DFT results

Na₂YSbSe₄ [P2/m] / MS2 / calculated smallest valence-to-conduction band gap at the same k-point: 1.528 eV
PbB₂Se₃S [C2] / DFT (PBEsol) / V/N: 21 Å^3/atom
LiRuF₆ [P312] / PBEsol+U / largest atomic spin magnetic moment: 1.964 μ_B
YAgSSe [P21] / DFT (PBEsol) (remark: without LO-TO splitting) / highest-frequency Γ mode without LO–TO splitting: 290 cm⁻¹
HfAl2Si [I-4m2] / DFT (PBEsol) / ΔEf: -0.4 eV atom⁻¹
Sr₂NiCuSb₂ [P6̄m2], -1.2% (0001) biaxial strain / r2SCAN meta-GGA / V/N: 25 Å^3/atom
TaZrMo2P4 [Amm2] / r2SCAN meta-GGA / λ: 0.189 / electron mean free path at 300 K: 9.825 nm
Al₂C [P3̄m1] / r2SCAN+rVV10 / ΔEf: 0.2 eV atom⁻¹
HgTlAlSeTe3 [P1] / HSE06 hybrid DFT (remark: without LO-TO splitting) / highest-frequency Γ mode without LO–TO splitting: 344 cm⁻¹
Hg2Mg2STe2Se [Amm2] / DFT (PBEsol) / me*: 0.07 m₀
CdHg2Zn2Se5 [R3m] / HSE06 hybrid DFT / calculated smallest valence-to-conduction band gap at the same k-point: 0.815 eV / hole effective mass (harmonic mean over directions): 0.184 m₀
RbAuS2 [P4/mbm] / DFT (PBEsol) / ΔEf: -0.6 eV atom⁻¹
YGaAl₂N₄ [Pmm2] / r2SCAN meta-GGA / longest Al bond length in the first coordination shell: 1.942 Å
In₂Ga₅Sb₄As₃ [Cm] / DFT-LDA (remark: doubtful: it includes the strain energy of another functional's geometry) / ΔEf: -0.2 eV atom⁻¹
ZrNbSi2O7 [C2], on the lattice of ZrVSi2O7 / DFT (PBEsol) (remark: doubtful: a missing or small moment may come from starting with too little spin, or none) / average DOS within approximately ±0.4 eV of the Fermi level: 0.352 states/eV per atom
Ti₃Cu₄ [I4/mmm], uniaxially strained by -0.5% along [001] / DFT (PBEsol) (remark: without LO-TO splitting) / highest-frequency Γ mode without LO–TO splitting: 323 cm⁻¹
TiMoGeSi₃ [C2] / AM05 (remark: doubtful: it includes the strain energy of another functional's geometry) / ΔEf: -0.6 eV atom⁻¹
LiLa₂C₃O₉F [P6̄m2] / r2SCAN meta-GGA / a-axis length: 5.063 Å / c: 8.536 Å / density: 4.239 g/cc / average nearest-neighbour interatomic distance: 1.540 Å / average distance from La to its 10 nearest neighbors: 2.583 Å
TaCu2Al [Fm-3m] / DFT-LDA / V/N: 13 Å^3/atom
RuO₂ [P4₂/mnm], (110) biaxial strain, ε∥ = +3%, ε⊥ = 0 / HSE06 hybrid DFT (remark: without LO-TO splitting) / highest-frequency Γ mode without LO–TO splitting: 671 cm⁻¹ [experiment: unstrained RuO2 (rutile, P42/mnm): highest zone-centre phonon 715 cm⁻¹ (B2g, highest of Raman-active modes only, Raman scattering)]
CaBiO₃ [R3], at a pressure of 10 GPa / HISS / calculated smallest valence-to-conduction band gap at the same k-point: 4.162 eV
In₂Al₂N₃As [Cmm2] / MACE-MPA-0 (machine-learned potential) / ΔEf: -0.4 eV atom⁻¹
HfAuGa [F4̄3m], (001) biaxial strain, ε∥ = +3%, ε⊥ = 0 / HSE06 hybrid DFT / calculated smallest valence-to-conduction band gap at the same k-point: 1.164 eV
ScTiAu₄Al₂ [P4/mmm] / r2SCAN meta-GGA / density: 11.41 g/cc / average nearest-neighbour interatomic distance: 2.788 Å / a-axis length: 4.540 Å / c: 6.596 Å / average of the 14 shortest interatomic distances from the Au site: 2.992 Å
AgCuIn₂S₄ [I4̄2m] / SevenNet-l3i5 (machine-learned potential) / G_Hill: 18.34 GPa / Young's modulus (Voigt–Reuss–Hill average): 49.81 GPa / stiffness matrix element C11: 74.47 GPa / stiffness matrix element C12: 53.33 GPa / stiffness matrix element C13: 49.73 GPa / stiffness matrix element C33: 71.50 GPa
Ti2NAs [P63/mmc] / DFT-LDA / ΔEf: -1.6 eV atom⁻¹
Pt₃IrSi₂ [Cm] / r2SCAN meta-GGA / ΔEf: -0.8 eV atom⁻¹
ZnCd₄S₂Te₃ [R3m] / MACE-MPA-0 (machine-learned potential) / G_Hill: 14.74 GPa / Young's modulus (Voigt–Reuss–Hill average): 39.45 GPa / stiffness matrix element C11: 63.53 GPa / stiffness matrix element C12: 29.52 GPa / stiffness matrix element C13: 26.13 GPa / stiffness matrix element C33: 76.55 GPa
Ag₃InGa₂O₆ [C2/m] / HSE06 hybrid DFT / calculated band-gap energy: 1.9 eV
Ga₃Al₂As₄Sb [Cm] / HISS / calculated smallest valence-to-conduction band gap at the same k-point: 2.035 eV / hole effective mass (harmonic mean over directions): 0.211 m₀
TiZn [P4/nmm] / HSE06 hybrid DFT / lowest q = 0 optical phonon frequency ν_opt (minus sign if imaginary): 130.3 cm⁻¹
LaZn₃Ga [I4mm] / HISS+SOC / average DOS within approximately ±0.2 eV of the Fermi level: 0.317 states/eV per atom